formula; space group; system; functional; remark; result
(110)-oriented monoclinic Hf₂MgS₄ surface; C2/m; 10.2 Å film; DFT-HSE06; doubtful: it includes the strain energy of another functional's geometry; γ_surf 0.74 J/m2
cubic Cu₃AsS₄; P4̄3m; Au_As, 1 in 4; vdW-DF-C09; -; near-Fermi-level density of states (DOS, window half-width ≈ 0.4 eV) 0.515 states/eV per atom
orthorhombic Ga₈Au₃Ag₃Sr₂; Immm; -; MACE-MPA-0 (machine-learned potential); -; "polycrystalline shear modulus in the Voigt-Reuss-Hill approximation 13.52 GPa; aggregate Young's modulus Y (VRH) 37.60 GPa; Γ-point frequency of the computational cell's topmost phonon branch 162.2 cm^-1; formation energy referenced to the P4/mmm phases of SrAg₃Ga₄ and SrAu₃Ga₄ -1.515 meV/atom; ν_VRH 0.390; polycrystalline P-wave velocity 3.089 km s⁻¹"
(112̄0)-oriented trigonal HgLiRbF₆ surface; P312; 8.1 Å film; HSE12s+SOC; -; theoretical minimum direct energy gap 0.524 eV
double perovskite strontium aluminum tantalate; -; Pd_Ta, 1 in 4; DFT (LDA); doubtful: it includes the strain energy of another functional's geometry; substitution energy E_sub 10.73 eV
(101)-oriented tetragonal AgTi₂ surface; I4/mmm; 8.4 Å film; DFT-r2SCAN; -; theoretical energy band gap 0.00 eV
monoclinic ordered GaSe₀.₅S₀.₅; P2/m; 2D slab, 2 layers; rVV10; -; electron affinity 4.53 eV
Mg2RhAl3; R-3m; -; DFT-HSE06; -; "near-Fermi-level density of states (DOS, window half-width ≈ 0.4 eV) 0.276 states/eV per atom; polycrystalline shear modulus in the Voigt-Reuss-Hill approximation 63.03 GPa; aggregate Young's modulus Y (VRH) 155.8 GPa; c11 166.2 GPa; c12 54.76 GPa; c13 55.88 GPa"
(010)-oriented monoclinic Hg₅BeTe₆ surface; Cm; 20.2 Å film; DFT-r2SCAN; -; electron affinity 4.47 eV
CdZn4SeS3Te; C2; -; DFT-r2SCAN; -; mean atomic volume 22.9 Å3/atom
Zr5Sb3Se; P63/mcm; S substituting for Se, 1 in 4; rev-vdW-DF2; doubtful: it includes the strain energy of another functional's geometry; substitution energy E_sub -1.25 eV
(010)-oriented monoclinic Al₂Ga₃NP₄ surface; Cm; 3.7 Å film; HISS; doubtful: it includes the strain energy of another functional's geometry; γ_surf 0.68 J/m2
(110)-oriented tetragonal Mo₂Ti surface; I4/mmm; 6.6 Å film; DFT-PBEsol; -; vacuum work function 4.68 eV
SbS2; C2/m; -; r²SCAN+D3(BJ); -; theoretical energy band gap 1.33 eV
rhombohedral Pd₃Ca₂Si; R3̄m; Ge_Si, 1 in 4; r²SCAN+rVV10; -; near-Fermi-level density of states (DOS, window half-width ≈ 0.4 eV) 0.342 states/eV per atom
Ti8Co7Ir; I4/mmm; -; PET-OMat-S (machine-learned potential); -; "polycrystalline shear modulus in the Voigt-Reuss-Hill approximation 64.64 GPa; aggregate Young's modulus Y (VRH) 170.6 GPa; Γ-point frequency of the computational cell's topmost phonon branch 322.9 cm^-1; formation energy referenced to the P4/mmm phases of TiIr and TiCo -7.080 meV/atom; ν_VRH 0.320; polycrystalline P-wave velocity 5.680 km s⁻¹"